Computed values

We ran HSE06 on a (110) slab of V-Cr compound V5Cr3 (ca. 8 Å thick, outermost chromium exchanged for iron) and found that its calculated band gap is 0.00 eV.
We ran HSE06 on Ir4Bi4Te3S (No. 146) and found that its calculated band gap is 0.62 eV.
We ran WC on the Mn-Ga compound Mn2Ga (No. 139) and found that its calculated band gap is 0.00 eV. Experimentally, Mn2Ga (tetragonal DO22, I4/mmm) has a band gap of 0 eV (a metal, no gap).
We ran PBEsol on a (0001) film of CrPd3Cu3 (about 11 Å thick (on the ordered crystal's own axes), with Ti for the outermost Cr) and found that its calculated band gap is 0.00 eV.
We ran rev-vdW-DF2 on a sheet of Hf2TiSe4Te2 (C2/m) (2 layers) and found that its calculated band gap is 0.00 eV.
We ran HISS on the (001) face of indium vanadium oxide In2VO5 (No. 63) (thickness t = 15.4 Å) and found that its calculated band gap is 3.28 eV.
We ran HSE06 on the (101) surface of RbCo2Se2 (I4/mmm) (3.7 Å film) and found that its calculated band gap is 0.00 eV.
When the (10-11) surface of Ru2Rh (P-3m1) (9.2 Å film) is calculated with r2SCAN, the calculated band gap is 0.00 eV.
We ran r2SCAN on the niobium vanadium gallium fluoride Nb2VGa3F18 (No. 2) and found that its calculated band gap is 0.92 eV.
We ran HSE06 on the (110) face of Sc-Ni-Al compound ScNiAl4 (No. 11) (thickness t = 11.4 Å) and found that its calculated band gap is 0.00 eV.
When CdSbAsO5 (No. 2) is calculated with PBEsol, the calculated band gap is 2.39 eV.
When TaTiCo5Ru (Pmm2) is calculated with r2SCAN, the calculated band gap is 0.00 eV.
When the (110) face of Hf-Zn-In compound Hf2ZnIn (No. 123) (thickness t = 4.3 Å) is calculated with HISS, the calculated band gap is 0.00 eV.
We ran LDA on orthorhombic TlO4Cl (Pnma) and found that its calculated band gap is 4.43 eV.
We ran HSE06 on TiNbMoCo (F-43m) and found that its calculated band gap is 0.00 eV.
When the rubidium potassium bromide RbK2Br3 (No. 164) is calculated with EV93, the calculated band gap is 5.16 eV.
When the (10-11) face of Pd-Ag compound Pd7Ag6 (No. 166) (thickness t = 8.8 Å) is calculated with HSE12s, the calculated band gap is 0.00 eV.
We ran HSE06 on a (001) film of BaAuGa2 (about 14 Å thick (on the ordered crystal's own axes), with Al for the outermost Ga) and found that its calculated band gap is 0.00 eV.
We ran HISS on a (001) film of Ir2NiGe4 (about 11 Å thick (on the ordered crystal's own axes), with Co for the outermost Ir) and found that its calculated band gap is 0.00 eV.
We ran optB88-vdW on the (11-20) face of Ti-Ir-Sn compound Ti2Ir3Sn2 (No. 160) (thickness t = 8.8 Å) and found that its calculated band gap is 0.00 eV.
When the (11-20) face of zinc hafnium nitride ZnHfN2 (No. 156) (thickness t = 9.7 Å) is calculated with PBEsol, the calculated band gap is 2.22 eV.
We ran r2SCAN+SOC on AgIn2SbTe2 (No. 36) and found that its calculated band gap is 0.15 eV.
When a (100)-oriented Si3C2Ge surface (No. 31) (thickness t = 7.8 Å) is calculated with LDA, the calculated band gap is 0.16 eV.
We ran PBEsol on ScSn3 (P63/mmc) and found that its calculated band gap is 0.00 eV.
We ran HSE12s on the (010) face of Ta-V-Mo compound Ta3V2Mo3 (No. 71) (thickness t = 11.2 Å) and found that its calculated band gap is 0.00 eV.
We ran rVV10 on the manganese platinum sulfide Mn3PtS8 (No. 166) (remark: doubtful: the gap is so narrow that the bands may be crossed or inverted) and found that its calculated band gap is 0.03 eV.
We ran MS-PBEl on the (110) face of Ca-Pd-Bi compound CaPdBi (No. 216) (thickness t = 11.8 Å) and found that its calculated band gap is 0.00 eV.
We ran PBEsol0 on Tl3Al3Se4Te2 (Cm) and found that its calculated band gap is 1.01 eV.
We ran PBEsol on the (010) surface of SrHOI (Pnma) (10.5 Å film) and found that its calculated band gap is 3.46 eV.
When the (100) face of Ca-Au-Ag compound Ca6AuAg (No. 139) (thickness t = 5.2 Å) is calculated with HSE06, the calculated band gap is 0.00 eV.
We ran HSE06+D3 on a 2D form of orthorhombic SiAs2 (No. 55) (1 ML) and found that its calculated band gap is 2.11 eV.
When the (100) face of calcium copper gallium germanide CaCu2GaGe (No. 44) (thickness t = 12.0 Å) is calculated with HSE06, the calculated band gap is 0.00 eV.